H_i in amorphous InGaZnO₄ with a low mass density of 5.53 g/cm³, averaged over samples; HSE06 (relaxed in HSE06) + transition-state theory with r2SCAN prefactors (remark: a learned potential made the glass; the activation energy is too high, to judge by measurements); log D (base 10, D in cm²/s) at 100 °C with EF pinned at the CBM and trapping in the -1 charge state -18.7
vacant O site in amorphous In–Zn oxide (In:Zn = 1:1), number of atoms: 162, sample index: 4; HSE06 (relaxed in HSE06) + transition-state theory with r2SCAN prefactors (remark: a learned potential made the glass; not checked against measurements); log D (base 10, D in cm²/s) at 200 °C with EF pinned at the CBM and trapping in the 0 charge state -16.3; log D (base 10, D in cm²/s) at 300 °C with EF pinned at the CBM and trapping in the 0 charge state -13.8
H interstitial in amorphous In-W-Zn-O (In:W:Zn = 3:1:2), number of atoms: 155, sample index: 6; HSE06 + transition-state theory with r2SCAN prefactors (remark: a learned potential made the glass; the activation energy is too high, to judge by measurements on In-Ga-Zn oxides); log D (base 10, D in cm²/s) at 100 °C with EF pinned at the CBM and trapping in the -1 charge state -24.9; log D (base 10, D in cm²/s) at 200 °C with EF pinned at the CBM and trapping in the -1 charge state -19.7; log D (base 10, D in cm²/s) at 300 °C with EF pinned at the CBM and trapping in the -1 charge state -16.4; log D (base 10, D in cm²/s) at 400 °C with EF pinned at the CBM and trapping in the -1 charge state -14.0
H interstitial in amorphous In-Ga-Sn-O (In:Ga:Sn = 4:1:1), number of atoms: 155, sample index: 5; HISS + transition-state theory with r2SCAN prefactors (remark: a learned potential made the glass; the activation energy is too high, to judge by measurements on In-Ga-Zn oxides); common logarithm of the defect's diffusion coefficient in cm² s⁻¹, charge state +1, 100 °C -20.5; common logarithm of the defect's diffusion coefficient in cm² s⁻¹, charge state +1, 200 °C -16.5; common logarithm of the defect's diffusion coefficient in cm² s⁻¹, charge state +1, 300 °C -13.8; common logarithm of the defect's diffusion coefficient in cm² s⁻¹, charge state +1, 400 °C -12.0
H at an interstitial site in amorphous In-Sn oxide (In:Sn = 9:1 at. ratio), number of atoms: 153, sample index: 3; HSE06 (relaxed in HSE06) + transition-state theory with r2SCAN prefactors (remark: a learned potential made the glass; the activation energy is too high, to judge by measurements on In-Ga-Zn oxides); common logarithm of the defect's diffusion coefficient in cm² s⁻¹, charge state +1, 100 °C -17.5; common logarithm of the defect's diffusion coefficient in cm² s⁻¹, charge state +1, 200 °C -13.9; common logarithm of the defect's diffusion coefficient in cm² s⁻¹, charge state +1, 300 °C -11.6; common logarithm of the defect's diffusion coefficient in cm² s⁻¹, charge state +1, 400 °C -10.0
H interstitial in amorphous In-Ga-Zn-O (In:Ga:Zn = 10:1:1), number of atoms: 177, sample index: 6; DD-PBE0 + transition-state theory with r2SCAN prefactors (remark: a learned potential made the glass; the activation energy is too high, to judge by measurements); common logarithm of the defect's diffusion coefficient in cm² s⁻¹, charge state +1, 100 °C -16.9; common logarithm of the defect's diffusion coefficient in cm² s⁻¹, charge state +1, 200 °C -13.6; common logarithm of the defect's diffusion coefficient in cm² s⁻¹, charge state +1, 300 °C -11.5